First-principles data

TiGeO4(100) slab (I-4m2), slab thickness = 5.6 Å | LDA | electron affinity χ: 4.86 eV
SrLa2S2F4(100) slab (I4/mmm), slab thickness = 6.0 Å | MS0 | electron affinity χ: 2.65 eV
In3Al2P4As (Imm2), (010) surface, 4.1 Å film | PBEsol | electron affinity χ: 3.73 eV
InAl5As6(100) slab (C2), slab thickness = 18.3 Å | PBEsol | electron affinity χ: 4.38 eV
MgZn2P2, slab cut parallel to the (11-20) plane, ~8 Å thick, indexed on the ordered crystal's axes | HISS+SOC | electron affinity χ: 3.26 eV
GaSiO3(10-10) slab (P-31m), slab thickness = 8.1 Å | HSE06 | electron affinity χ: 3.63 eV
Th2S2SeH2 (R-3m), 2D form, layer number N = 1 | HSEsol | electron affinity χ: 4.29 eV
Mg3Hg2Se5(100) slab (I-4m2), slab thickness = 4.3 Å | MS1 | electron affinity χ: 3.85 eV
SrIn2SnO6, slab cut parallel to the (11-20) plane, about 11 Å thick, orientation given in the ordered crystal's axes, with sulfur in place of the outermost oxygen | PBEsol | electron affinity χ: 4.83 eV
HgZnS2(11-20) slab (R3m), slab thickness = 7.9 Å | LDA | electron affinity χ: 4.49 eV
CdC4N2H4Cl2(100) slab (C2/m), slab thickness = 11.5 Å | PBEsol | electron affinity χ: 4.10 eV
KTe(11-20) slab (P6_3/mmc), slab thickness = 8.3 Å | PBEsol | electron affinity χ: 3.05 eV
NaAg2AsO4 (I-42m), (100) surface, 4.9 Å film | HSE06 | electron affinity χ: 3.31 eV
Ge5S2Se2Te(010) slab (Cm), slab thickness = 3.9 Å | HSE06 | electron affinity χ: 3.77 eV
BeTlBr3(001) slab (C2/m), slab thickness = 5.4 Å | HSE06 | electron affinity χ: 2.53 eV
TlHClBr(010) slab (Cm), slab thickness = 12.5 Å | optB88-vdW | electron affinity χ: 2.49 eV
Ba2Se3(110) slab (I4_1md), slab thickness = 8.6 Å | HISS+SOC | electron affinity χ: 2.49 eV
orthorhombic AgInS2(100) slab, slab thickness = 10.5 Å | r²SCAN+D4 | electron affinity χ: 4.70 eV
Cd4ZnSeTe4(11-20) slab (R3m), slab thickness = 4.5 Å | PBEsol | electron affinity χ: 3.46 eV
MgZn2Se3(100) slab (I-4m2), slab thickness = 6.1 Å | vdW-DF3-opt1 | electron affinity χ: 3.96 eV
AgZn2GaS4, slab cut parallel to the (100) plane, ~11 Å thick ({110} of the parent tetragonal lattice) | HISS+SOC | electron affinity χ: 4.25 eV
RbTlI2(11-20) slab (R3m), slab thickness = 12.3 Å | HISS | electron affinity χ: 2.07 eV
GdO2(010) slab (C2/m), slab thickness = 3.9 Å | r2SCAN | electron affinity χ: 1.27 eV
Tl2HgGeTe4(100) slab (I-42m), slab thickness = 8.3 Å | PBEsol | electron affinity χ: 4.36 eV